Relaxed structures from a DFT study of these cases:
- an N vacancy with added H near the interface of Si3N4 on the polar faces of GaN
- an N vacancy near the interface of Si3N4 on the polar faces of GaN

They can include metastable forms and reference structures, such as a clean host or a free molecule. Learned potentials proposed many of the starting structures, and made any amorphous part.

A periodic cell (Ga75H22N145Si50), relaxed in r2SCAN:
292
Lattice="11.4786 0 0 -0.4415 11.4701 0 -0.2932 -0.2245 23.9293" pbc="T T T"
H 7.233 10.361 0.014
N 10.142 1.233 0.449
N 0.011 6.631 0.548
N 9.168 4.405 0.683
N 6.969 1.975 0.786
N 3.815 2.716 0.84
N 0.741 3.568 0.84
N 6.104 4.985 0.757
N 2.131 8.862 0.847
N 10.514 9.639 0.788
N 4.279 11.094 0.782
N 1.658 0.429 0.851
N 3.023 5.782 0.87
N 8.278 7.356 0.912
N 5.224 8.083 0.871
N 7.398 10.422 1.007
Ga 8.714 2.503 1.245
Ga 10.108 7.843 1.344
Ga 9.215 10.975 1.329
Ga 6.501 0.287 1.443
Ga 0.383 1.685 1.365
Ga 5.667 3.176 1.405
Ga 10.931 4.881 1.426
Ga 7.821 5.558 1.442
Ga 4.723 6.266 1.405
Ga 1.753 7.034 1.384
Ga 0.807 10.185 1.411
Ga 3.345 0.903 1.458
Ga 2.559 4.088 1.469
Ga 6.963 8.624 1.514
Ga 3.885 9.343 1.491
N 0.334 1.754 3.341
N 8.769 2.512 3.26
N 10.944 4.847 3.347
N 10.067 7.848 3.303
N 9.197 10.935 3.313
N 6.495 0.212 3.39
N 3.437 0.952 3.408
N 5.622 3.261 3.362
N 2.542 4.008 3.411
N 7.841 5.538 3.354
N 4.781 6.321 3.373
N 1.653 7.097 3.369
N 6.956 8.623 3.415
N 3.872 9.373 3.41
N 0.768 10.124 3.389
Ga 1.647 0.453 4.001
Ga 10.067 1.251 3.975
Ga 6.987 2.006 3.954
Ga 3.87 2.737 4.029
Ga 0.775 3.523 4.009
Ga 9.186 4.276 3.976
Ga 6.069 5.032 4.005
Ga 2.992 5.814 3.984
Ga -0.099 6.621 4.044
Ga 8.298 7.335 3.965
Ga 5.196 8.088 4.039
Ga 2.089 8.87 4.035
Ga 10.491 9.622 4.019
Ga 7.411 10.429 3.97
Ga 4.311 11.166 4.052
N 10.073 1.248 5.933
N 6.989 1.999 5.926
N 9.199 4.289 5.927
N 6.069 5.025 5.944
N 2.988 5.815 5.947
N 8.233 7.323 5.868
N 7.4 10.421 5.916
N 1.649 0.454 5.976
N 3.87 2.744 5.98
N 0.78 3.53 5.969
N -0.122 6.622 5.997
N 5.183 8.102 5.972
N 2.1 8.89 5.984
N 10.467 9.601 6.012
N 4.313 11.173 5.996
Ga 7.838 5.546 6.535
Ga 6.963 8.63 6.537
Ga 9.159 10.936 6.509
Ga 6.531 0.223 6.585
Ga 3.413 0.97 6.629
Ga 0.357 1.746 6.626
Ga 8.745 2.513 6.578
Ga 5.645 3.246 6.588
Ga 2.556 4.034 6.604
Ga 10.958 4.826 6.611
Ga 4.756 6.306 6.587
Ga 1.677 7.097 6.596
Ga 3.873 9.382 6.602
Ga 9.928 7.807 6.742
Ga 0.763 10.145 6.65
N 8.768 2.531 8.533
N 5.668 3.248 8.54
N 7.865 5.555 8.472
N 4.8 6.296 8.536
N 1.773 7.105 8.536
N 7.013 8.643 8.485
N 3.958 9.377 8.543
N 9.082 11.046 8.466
N 6.544 0.223 8.551
N 3.453 0.994 8.586
N 0.392 1.763 8.606
N 2.582 4.031 8.565
N 11.005 4.887 8.57
N 0.908 10.203 8.616
H 9.792 10.354 8.693
Ga 8.469 7.38 8.921
Ga 9.216 4.342 9.121
Ga 6.14 5.028 9.146
Ga 5.279 8.075 9.131
Ga 10.097 1.29 9.205
Ga 7.002 2.003 9.183
Ga 3.909 2.769 9.221
Ga 3.04 5.801 9.204
Ga -0.005 6.715 9.225
Ga 2.25 8.866 9.222
Ga 7.395 10.4 9.182
Ga 4.328 11.171 9.175
Ga 1.723 0.486 9.314
Ga 0.836 3.56 9.252
Ga -0.365 9.187 9.66
N 8.441 7.398 10.922
N 9.232 4.335 11.047
N 10.091 1.247 11.134
N 6.183 4.999 11.097
N -0.011 6.583 11.146
N 5.291 8.049 11.069
N 7.476 10.397 11.144
N 4.311 11.101 11.113
N 7.016 1.964 11.153
N 3.932 2.777 11.179
N 0.86 3.516 11.248
N 3.043 5.807 11.152
N 2.18 8.843 11.2
N 1.768 0.447 11.305
N 10.643 9.775 11.52
Ga 6.515 0.155 11.716
Ga 8.793 2.567 11.697
Ga 10.989 4.832 11.688
Ga 7.927 5.649 11.664
Ga 4.839 6.253 11.703
Ga 7.067 8.571 11.658
Ga 5.707 3.238 11.779
Ga 10.131 7.88 11.784
Ga 3.983 9.285 11.757
Ga 3.544 0.988 11.865
Ga 0.378 1.71 11.869
Ga 2.63 4.059 11.932
Ga 1.723 7.048 11.853
Ga 9.17 11.008 11.889
Ga 1.016 10.142 12.126
H 0.201 1.524 13.403
N 6.121 -0.029 13.541
H 3.867 1.151 13.461
N 8.962 2.944 13.55
N 10.816 5.181 13.615
N 8.108 5.773 13.597
N 5.034 6.096 13.601
N 7.018 8.264 13.563
N 10.019 7.796 13.668
N 4.092 8.672 13.748
N 2.961 4.274 13.808
N 1.429 7.131 13.769
N 9.037 -0.007 13.941
N 5.597 3.139 13.862
H -0.003 4.511 14.042
N 1.636 9.823 14.009
H 6.565 3.383 14.102
Si 9.162 4.567 14.078
H 4.299 9.61 14.129
Si 8.419 7.403 14.156
Si 5.527 7.602 14.186
Si -0.192 6.818 14.289
Si 4.572 4.645 14.358
H 0.459 2.643 14.47
Si 2.423 8.326 14.507
H 9.337 10.963 14.483
Si 5.583 1.311 14.551
Si 6.971 11.17 14.623
Si 8.838 1.71 14.713
N 0.564 3.381 15.172
N 7.252 1.368 15.268
Si 2.186 3.896 15.277
Si 0.918 10.589 15.286
N 1.529 0.797 15.515
N 9.202 4.319 15.748
N 10.689 10.627 15.689
N 3.381 2.726 15.849
N 4.661 0.438 15.902
N 10.099 1.825 15.915
N 5.712 7.642 15.901
N 8.477 7.841 15.864
N 6.605 10.164 15.93
N -0.372 6.774 16.034
N 4.72 4.824 16.09
Si 10.614 3.449 16.181
N 2.825 8.027 16.189
Si -0.099 0.793 16.288
Si 3.031 1.166 16.285
H 9.043 5.106 16.363
N 1.961 5.243 16.409
Si 7.053 8.579 16.449
Si 9.815 7.571 16.907
Si 4.399 7.915 16.909
N 1.304 10.017 16.922
Si 5.282 10.854 16.92
Si 4.549 3.331 16.983
H 6.424 2.041 17.061
Si 3.46 5.384 17.208
Si 0.509 5.736 17.17
Si -0.353 10.186 17.315
N 4.267 9.564 17.541
N 11.072 4.197 17.622
Si 2.53 9.152 17.621
N 5.703 2.345 17.72
H 6.816 6.033 17.839
N 2.599 1.342 17.931
N 10.309 8.902 17.949
N -0.141 0.306 18.012
N 9.402 6.423 18.098
N 4.084 6.684 18.109
N 6.86 0.109 18.177
N 3.506 3.99 18.2
N 7.092 8.755 18.161
H 2.054 0.6 18.344
N 0.611 6.732 18.605
H 8.742 2.125 18.652
Si 7.929 5.979 18.8
Si 2.674 2.722 18.938
Si 7.375 10.349 18.888
N 9.64 2.192 19.125
Si 10.06 3.873 19.06
Si 5.916 1.263 19.155
N 8.354 4.413 19.342
N 2.117 8.835 19.35
Si 10.361 0.673 19.426
Si 10.569 6.498 19.384
N 8.981 10.658 19.51
Si 6.503 8.114 19.727
Si 10.111 9.283 19.652
Si 4.282 6.264 19.835
N 4.976 -0.076 19.956
N 1.299 3.017 19.968
Si 1.61 7.255 19.957
N 3.813 2.289 20.122
N 10.927 4.962 20.084
N 5.43 4.888 20.173
N 2.571 5.848 20.282
N 7.499 6.849 20.252
N 9.901 7.758 20.327
N 4.896 7.913 20.284
N 6.638 9.744 20.323
N 6.399 2.461 20.374
Si 7.112 4.027 20.441
N 2.14 0.309 20.512
Si 1.124 4.641 20.621
N -0.026 9.877 20.603
Si 1.719 10.054 20.591
Si 3.774 0.731 20.798
Si 4.894 3.355 20.76
Si 4.779 9.728 20.81
N 10.985 0.926 21.141
Si 1.126 1.588 21.058
H -0.386 10.691 21.119
Si 8.692 7.361 21.476
H 0.166 8.223 21.531
N 0.705 7.358 21.574
N 3.135 9.869 21.684
Si 7.257 10.085 21.922
N 8.358 0.277 22.146
N 7.354 4.296 22.178
N 0.769 4.821 22.329
N 8.203 8.737 22.323
N 4.503 3.631 22.413
N 9.542 6.016 22.364
N 5.525 10.143 22.411
H 7.554 0.82 22.487
N 4.07 0.935 22.475
Si 9.795 1.252 22.504
N 1.663 2.292 22.543
N 10.111 3.026 22.52
H 5.484 6.118 22.556
Si -0.168 6.23 22.657
Si 8.96 4.389 22.839
Si 5.772 4.721 22.939
Si 3.415 2.401 23.048
Si 0.368 3.345 23.048
Si 4.042 10.823 22.963
H 10.157 9.406 23.696
H 7.943 7.281 23.829
H 4.949 7.91 23.78
H 1.885 8.636 23.754

A periodic cell (Ga75H22N145Si50), relaxed in r2SCAN:
292
Lattice="11.4786 0 0 -0.4415 11.4701 0 -0.2932 -0.2245 23.9293" pbc="T T T"
H 7.192 10.32 0.007
N 10.156 1.241 0.433
N 0.024 6.634 0.545
N 9.181 4.407 0.682
N 1.682 0.449 0.822
N 6.989 1.969 0.792
N 3.832 2.723 0.834
N 0.753 3.574 0.836
N 6.119 4.985 0.757
N 2.161 8.856 0.819
N 10.532 9.643 0.765
N 4.298 11.096 0.778
N 3.038 5.786 0.87
N 8.294 7.356 0.917
N 5.251 8.081 0.878
N 7.403 10.41 0.991
Ga 8.733 2.503 1.246
Ga 10.124 7.846 1.33
Ga 0.845 10.195 1.348
Ga 9.216 10.984 1.279
Ga 6.522 0.28 1.448
Ga 3.369 0.909 1.445
Ga 0.395 1.687 1.353
Ga 5.685 3.173 1.398
Ga 10.943 4.883 1.423
Ga 7.835 5.557 1.445
Ga 4.737 6.266 1.404
Ga 1.765 7.036 1.377
Ga 2.574 4.091 1.464
Ga 6.985 8.621 1.535
Ga 3.908 9.343 1.484
N 0.347 1.75 3.333
N 8.79 2.504 3.267
N 10.952 4.85 3.349
N 10.087 7.871 3.3
N 0.827 10.142 3.322
N 9.204 10.956 3.261
N 6.529 0.196 3.4
N 3.474 0.953 3.393
N 5.644 3.253 3.357
N 2.557 4.008 3.407
N 7.857 5.536 3.361
N 4.792 6.32 3.375
N 1.657 7.097 3.368
N 6.985 8.619 3.438
N 3.898 9.367 3.403
Ga 10.533 9.688 3.878
Ga 1.684 0.466 3.975
Ga 10.085 1.239 3.99
Ga 7.006 1.996 3.958
Ga 3.89 2.739 4.022
Ga 0.79 3.519 3.998
Ga 9.198 4.265 3.98
Ga 6.075 5.025 3.996
Ga 2.999 5.815 3.986
Ga -0.096 6.626 4.041
Ga 8.328 7.329 3.977
Ga 5.216 8.083 4.046
Ga 2.111 8.872 4.015
Ga 7.454 10.424 3.993
Ga 4.339 11.159 4.052
N 1.708 0.491 5.944
N 7.006 1.973 5.93
N 9.202 4.254 5.936
N 6.036 4.994 5.934
N 2.975 5.817 5.949
N 8.231 7.265 5.882
N 10.608 9.793 5.851
N 7.469 10.389 5.949
N 10.098 1.198 5.959
N 3.885 2.745 5.97
N 0.801 3.508 5.956
N -0.135 6.599 6.003
N 5.204 8.086 5.979
H 10.543 8.796 6.029
N 2.122 8.882 5.963
N 4.348 11.158 5.996
Ga 7.78 5.455 6.54
Ga 6.572 0.188 6.6
Ga 3.46 0.976 6.627
Ga 0.382 1.73 6.634
Ga 8.766 2.465 6.594
Ga 5.651 3.21 6.595
Ga 2.569 4.028 6.608
Ga 10.983 4.751 6.627
Ga 4.746 6.295 6.597
Ga 1.672 7.105 6.616
Ga 6.984 8.601 6.557
Ga 3.894 9.368 6.611
Ga 0.884 10.21 6.643
Ga 9.211 10.895 6.645
Ga 9.79 7.238 7.027
N 8.794 2.457 8.542
N 5.66 3.196 8.542
N 7.801 5.447 8.483
N 4.778 6.278 8.542
N 1.743 7.13 8.544
N 7.007 8.603 8.501
N 3.932 9.364 8.547
N 6.598 0.169 8.56
N 3.48 0.977 8.578
N 0.402 1.758 8.604
N 2.576 4.027 8.563
N 10.991 4.899 8.573
N 0.904 10.219 8.585
N 9.301 10.805 8.59
Ga 8.302 7.257 9.029
Ga 9.221 4.284 9.124
Ga 5.243 8.068 9.138
Ga 10.124 1.169 9.206
Ga 7.017 1.962 9.19
Ga 3.896 2.752 9.227
Ga 6.079 4.971 9.17
Ga 2.999 5.811 9.207
Ga -0.067 6.888 9.222
Ga 2.175 8.899 9.234
Ga 7.504 10.362 9.195
Ga 4.355 11.147 9.175
Ga 1.74 0.486 9.302
Ga 0.82 3.567 9.253
Ga 10.707 9.523 9.366
N 9.217 4.333 11.046
N 8.406 7.374 10.952
N 10.086 1.241 11.139
N 6.155 4.985 11.112
N -0.033 6.633 11.117
N 5.274 8.044 11.071
N 4.309 11.099 11.111
N 7.012 1.957 11.157
N 3.916 2.771 11.181
N 0.844 3.534 11.244
N 3.02 5.811 11.151
N 2.174 8.851 11.193
N 7.472 10.388 11.16
N 1.758 0.452 11.287
N 10.609 9.796 11.439
Ga 6.513 0.145 11.714
Ga 8.795 2.56 11.694
Ga 10.976 4.87 11.654
Ga 7.901 5.624 11.689
Ga 4.814 6.252 11.708
Ga 10.132 7.935 11.737
Ga 7.041 8.575 11.673
Ga 5.692 3.219 11.786
Ga 1.704 7.066 11.837
Ga 3.964 9.287 11.755
Ga 3.53 0.977 11.865
Ga 0.371 1.719 11.859
Ga 2.615 4.061 11.929
Ga 9.165 11.007 11.907
Ga 0.968 10.13 12.059
H 0.217 1.54 13.397
N 6.121 -0.023 13.543
H 3.853 1.141 13.457
N 8.959 2.947 13.548
N 10.809 5.195 13.592
N 8.1 5.773 13.608
N 5.024 6.099 13.603
N 10.008 7.811 13.635
N 7.007 8.266 13.567
N 4.084 8.678 13.745
N 2.96 4.274 13.804
N 1.421 7.134 13.756
N 9.036 -0.001 13.949
N 5.592 3.137 13.863
H -0.001 4.529 14.009
N 1.614 9.825 13.983
H 6.562 3.382 14.098
Si 9.164 4.57 14.073
Si 8.418 7.411 14.144
H 4.292 9.615 14.125
Si 5.517 7.606 14.187
Si -0.203 6.833 14.267
Si 4.568 4.646 14.356
H 0.455 2.658 14.456
Si 2.409 8.337 14.493
H 9.335 10.97 14.494
Si 5.585 1.315 14.553
Si 6.97 11.176 14.624
Si 8.836 1.716 14.715
N 0.561 3.393 15.161
N 7.251 1.374 15.273
Si 2.184 3.901 15.271
Si 0.914 10.596 15.265
N 1.529 0.805 15.509
N 9.207 4.327 15.743
N 10.686 10.638 15.681
N 3.379 2.732 15.849
N 4.66 0.444 15.901
N 10.099 1.834 15.915
N 5.709 7.645 15.9
N 8.478 7.85 15.854
N 6.602 10.168 15.928
N -0.375 6.785 16.018
N 4.721 4.827 16.087
Si 10.618 3.458 16.174
N 2.821 8.036 16.179
Si -0.097 0.802 16.281
Si 3.03 1.171 16.281
H 9.047 5.118 16.353
N 1.963 5.25 16.402
Si 7.052 8.582 16.442
Si 9.816 7.58 16.896
Si 4.394 7.922 16.903
N 1.304 10.027 16.908
Si 5.281 10.858 16.916
Si 4.549 3.335 16.98
H 6.425 2.046 17.054
Si 3.461 5.389 17.203
Si 0.51 5.748 17.155
Si -0.351 10.194 17.303
N 4.265 9.57 17.537
N 11.077 4.207 17.615
Si 2.527 9.162 17.608
N 5.705 2.351 17.717
H 6.818 6.041 17.838
N 2.601 1.347 17.929
N 10.312 8.911 17.941
N -0.137 0.313 18.005
N 9.404 6.432 18.089
N 4.082 6.691 18.103
N 6.865 0.114 18.172
N 3.509 3.997 18.199
N 7.097 8.76 18.155
H 2.053 0.607 18.34
H 8.754 2.134 18.637
N 0.614 6.743 18.593
Si 7.934 5.987 18.794
Si 2.677 2.728 18.934
Si 7.381 10.354 18.88
Si 5.926 1.269 19.148
N 9.646 2.2 19.121
Si 10.067 3.882 19.052
N 8.36 4.422 19.337
N 2.119 8.844 19.342
Si 10.368 0.681 19.417
Si 10.573 6.507 19.373
N 8.987 10.666 19.505
Si 10.118 9.291 19.644
Si 6.509 8.121 19.72
Si 4.286 6.273 19.826
Si 1.614 7.264 19.946
N 4.984 -0.067 19.952
N 1.301 3.025 19.961
N 3.812 2.299 20.125
N 10.932 4.973 20.078
N 5.436 4.898 20.169
N 7.505 6.856 20.249
N 2.574 5.856 20.275
N 9.908 7.767 20.32
N 4.902 7.92 20.277
N 6.646 9.75 20.318
N 6.404 2.47 20.368
Si 7.119 4.034 20.435
N 2.147 0.316 20.51
Si 1.129 4.65 20.613
N -0.021 9.885 20.599
Si 1.725 10.061 20.585
Si 3.781 0.739 20.795
Si 4.899 3.364 20.753
Si 4.788 9.735 20.803
N 10.993 0.935 21.133
Si 1.134 1.597 21.052
H -0.381 10.699 21.113
Si 8.7 7.37 21.469
H 0.172 8.233 21.525
N 0.712 7.368 21.568
N 3.145 9.875 21.679
Si 7.268 10.094 21.915
N 8.367 0.286 22.14
N 7.364 4.301 22.174
N 0.778 4.83 22.323
N 8.213 8.746 22.321
N 4.516 3.639 22.41
N 9.55 6.026 22.363
N 5.537 10.149 22.405
H 7.565 0.825 22.49
N 4.08 0.941 22.473
Si 9.805 1.263 22.49
N 1.674 2.304 22.536
N 10.122 3.037 22.514
H 5.497 6.125 22.558
Si -0.16 6.238 22.649
Si 8.97 4.396 22.834
Si 5.784 4.725 22.936
Si 3.426 2.408 23.041
Si 0.379 3.354 23.042
Si 4.055 10.829 22.957
H 1.934 8.606 23.727
H 10.161 9.394 23.673
H 7.949 7.282 23.835
H 4.989 7.909 23.787

A periodic cell (Ga75H22N145Si50), relaxed in r2SCAN:
292
Lattice="11.4786 0 0 -0.4415 11.4701 0 -0.2932 -0.2245 23.9293" pbc="T T T"
H 7.289 10.292 0.023
N 10.16 1.208 0.446
N 0.028 6.61 0.544
N 9.179 4.382 0.682
N 1.683 0.404 0.847
N 6.99 1.944 0.791
N 3.835 2.696 0.836
N 0.761 3.546 0.834
N 6.123 4.962 0.759
N 2.159 8.839 0.841
N 10.537 9.613 0.79
N 4.3 11.073 0.779
N 3.05 5.761 0.858
N 8.299 7.336 0.923
N 5.258 8.062 0.888
N 7.427 10.388 1.017
Ga 8.737 2.47 1.246
Ga 10.13 7.818 1.349
Ga 9.242 10.947 1.34
Ga 6.529 0.251 1.444
Ga 0.402 1.656 1.355
Ga 5.689 3.15 1.401
Ga 10.946 4.853 1.415
Ga 7.838 5.537 1.447
Ga 4.744 6.245 1.41
Ga 1.777 7.011 1.369
Ga 0.832 10.159 1.407
Ga 3.37 0.882 1.452
Ga 2.582 4.07 1.46
Ga 6.992 8.599 1.549
Ga 3.911 9.322 1.492
N 0.352 1.709 3.331
N 8.797 2.459 3.264
N 10.961 4.8 3.335
N 10.097 7.812 3.31
N 9.232 10.892 3.324
N 6.535 0.166 3.399
N 3.472 0.924 3.402
N 5.65 3.231 3.361
N 2.569 3.984 3.401
N 7.862 5.511 3.363
N 4.802 6.296 3.38
N 1.68 7.069 3.356
N 3.902 9.344 3.411
N 0.797 10.092 3.385
N 6.994 8.591 3.452
Ga 1.68 0.424 3.989
Ga 10.096 1.196 4.002
Ga 7.009 1.966 3.954
Ga 3.897 2.712 4.023
Ga 0.805 3.474 3.979
Ga 9.198 4.228 3.959
Ga 6.086 5.004 4.007
Ga 3.011 5.79 3.987
Ga -0.065 6.572 4.015
Ga 8.336 7.299 3.989
Ga 2.118 8.84 4.031
Ga 10.527 9.585 4.032
Ga 7.46 10.399 4.014
Ga 5.223 8.062 4.052
Ga 4.344 11.136 4.055
N 7.003 1.956 5.925
N 0.818 3.462 5.93
N 9.196 4.221 5.907
N 6.081 5.003 5.947
N 8.292 7.283 5.911
N 1.694 0.429 5.954
N 10.105 1.165 5.971
N 3.895 2.727 5.972
N 2.995 5.798 5.956
N -0.084 6.524 5.964
N 5.22 8.076 5.986
N 2.13 8.858 5.976
N 10.527 9.526 6.026
N 7.474 10.385 5.968
N 4.351 11.143 5.999
Ga 10.969 4.719 6.519
Ga 7.854 5.497 6.532
Ga 6.574 0.177 6.602
Ga 3.453 0.95 6.621
Ga 0.391 1.693 6.626
Ga 8.764 2.437 6.576
Ga 5.668 3.216 6.585
Ga 2.57 4.009 6.593
Ga 4.764 6.285 6.596
Ga 1.676 7.078 6.606
Ga 7.002 8.595 6.56
Ga 3.897 9.356 6.609
Ga 0.816 10.133 6.648
Ga 10.023 7.715 6.703
Ga 9.245 10.843 6.652
N 8.764 2.442 8.527
N 5.686 3.234 8.535
N 10.956 4.561 8.466
N 7.848 5.506 8.469
N 4.749 6.297 8.544
N 1.637 7.17 8.545
N 7.059 8.599 8.505
N 3.955 9.369 8.548
N 6.598 0.169 8.564
N 3.514 1.01 8.575
N 0.415 1.703 8.601
N 2.576 4.04 8.556
N 0.945 10.27 8.593
N 9.293 10.858 8.619
H -0.258 5.491 8.774
Ga 8.435 7.293 8.993
Ga 9.151 4.243 9.111
Ga 6.099 5.021 9.147
Ga 5.276 8.074 9.133
Ga 10.112 1.206 9.211
Ga 7.001 1.961 9.187
Ga 3.927 2.789 9.216
Ga 2.939 5.845 9.199
Ga 2.2 8.938 9.23
Ga 7.507 10.372 9.206
Ga 4.364 11.157 9.173
Ga 1.791 0.508 9.304
Ga 0.875 3.452 9.256
Ga -0.195 7.503 9.257
Ga 10.716 9.789 9.473
N 8.417 7.422 10.949
N 9.207 4.362 11.022
N -0.083 6.702 11.031
N 10.081 1.282 11.144
N 6.159 5.022 11.093
N 2.998 5.844 11.141
N 5.274 8.068 11.067
N 4.305 11.121 11.112
N 7.007 1.981 11.155
N 3.922 2.808 11.173
N 0.839 3.561 11.232
N 2.168 8.887 11.193
N 7.472 10.417 11.172
N 1.771 0.491 11.297
N 10.602 9.885 11.521
Ga 10.967 4.924 11.592
Ga 6.508 0.168 11.716
Ga 8.787 2.592 11.692
Ga 7.904 5.67 11.668
Ga 4.804 6.276 11.693
Ga 7.039 8.6 11.67
Ga 5.699 3.257 11.778
Ga 1.67 7.101 11.801
Ga 10.111 8.003 11.769
Ga 3.965 9.307 11.754
Ga 3.544 1.014 11.859
Ga 0.367 1.746 11.866
Ga 2.611 4.092 11.922
Ga 9.139 11.07 11.958
Ga 0.984 10.175 12.089
H 0.214 1.551 13.4
N 6.115 -0.012 13.542
H 3.889 1.183 13.46
N 8.952 2.965 13.543
N 10.811 5.219 13.546
N 8.1 5.792 13.59
N 5.016 6.113 13.591
N 7.001 8.28 13.565
N 1.407 7.156 13.729
N 10.003 7.835 13.652
N 4.079 8.691 13.74
N 2.957 4.285 13.796
N 5.591 3.161 13.853
N 9.025 0.023 13.96
H 0.004 4.549 13.951
N 1.617 9.844 13.991
H 6.559 3.401 14.098
Si 9.168 4.591 14.051
Si 8.408 7.424 14.145
H 4.286 9.626 14.126
Si 5.511 7.618 14.18
Si 4.565 4.659 14.348
Si -0.208 6.846 14.26
H 0.446 2.671 14.44
Si 5.559 1.327 14.54
Si 2.405 8.347 14.483
H 9.326 10.994 14.505
Si 6.957 11.197 14.631
Si 8.82 1.741 14.718
N 0.553 3.412 15.139
N 7.233 1.394 15.27
Si 2.178 3.908 15.261
Si 0.902 10.605 15.271
N 1.514 0.814 15.511
N 9.217 4.352 15.72
N 10.673 10.645 15.682
N 3.371 2.734 15.838
N 4.647 0.445 15.895
N 10.091 1.849 15.912
N 5.7 7.651 15.894
N 8.468 7.851 15.855
N 6.593 10.175 15.925
N -0.38 6.786 16.011
N 4.714 4.829 16.082
Si 10.617 3.472 16.159
N 2.811 8.038 16.169
Si -0.112 0.809 16.285
Si 3.02 1.174 16.278
H 9.048 5.135 16.339
N 1.958 5.253 16.395
Si 7.042 8.587 16.439
Si 9.809 7.58 16.894
Si 4.383 7.921 16.896
N 1.291 10.028 16.909
Si 5.268 10.86 16.914
Si 4.542 3.335 16.973
H 6.415 2.043 17.051
Si 3.454 5.387 17.199
Si 0.505 5.749 17.151
Si -0.365 10.197 17.304
N 4.253 9.569 17.531
N 11.072 4.206 17.607
Si 2.516 9.16 17.605
N 5.694 2.348 17.713
H 6.813 6.037 17.83
N 2.596 1.346 17.926
N 10.303 8.909 17.94
N -0.149 0.315 18.006
N 9.399 6.428 18.084
N 4.073 6.69 18.098
N 6.856 0.112 18.17
N 3.5 3.993 18.192
N 7.087 8.759 18.151
H 2.054 0.602 18.339
N 0.607 6.74 18.589
H 8.74 2.13 18.655
Si 7.928 5.982 18.788
Si 2.674 2.724 18.933
Si 7.371 10.351 18.88
Si 10.061 3.876 19.046
Si 5.914 1.265 19.147
N 9.64 2.197 19.124
N 8.354 4.416 19.329
N 2.112 8.836 19.338
Si 10.359 0.676 19.422
Si 10.567 6.501 19.37
N 8.979 10.661 19.505
Si 10.11 9.284 19.645
Si 6.503 8.114 19.717
Si 4.279 6.266 19.823
N 4.978 -0.077 19.949
Si 1.607 7.256 19.944
N 1.298 3.015 19.961
N 3.811 2.289 20.12
N 10.928 4.965 20.073
N 5.428 4.89 20.167
N 7.499 6.848 20.243
N 2.567 5.847 20.27
N 9.899 7.758 20.319
N 4.896 7.911 20.272
N 6.64 9.743 20.316
N 6.4 2.463 20.364
Si 7.115 4.028 20.432
N 2.143 0.305 20.504
Si 1.123 4.639 20.611
N -0.026 9.875 20.597
Si 1.719 10.05 20.583
Si 3.776 0.728 20.793
Si 4.896 3.355 20.753
Si 4.781 9.724 20.802
Si 1.13 1.583 21.05
N 10.989 0.921 21.135
H -0.385 10.689 21.113
Si 8.693 7.357 21.47
H 0.163 8.217 21.525
N 0.704 7.352 21.565
N 3.137 9.862 21.676
Si 7.257 10.079 21.917
N 8.362 0.27 22.146
N 7.362 4.288 22.171
N 0.772 4.812 22.321
N 8.202 8.731 22.321
N 4.514 3.622 22.411
N 9.545 6.009 22.362
N 5.529 10.132 22.404
H 7.562 0.809 22.5
N 4.078 0.923 22.471
Si 9.803 1.239 22.501
N 1.674 2.282 22.536
N 10.12 3.014 22.521
H 5.494 6.107 22.564
Si -0.164 6.22 22.65
Si 8.967 4.377 22.835
Si 5.783 4.708 22.94
Si 3.427 2.389 23.044
Si 0.379 3.334 23.041
Si 4.05 10.811 22.958
H 1.915 8.619 23.748
H 10.177 9.382 23.698
H 7.955 7.266 23.842
H 4.999 7.893 23.797
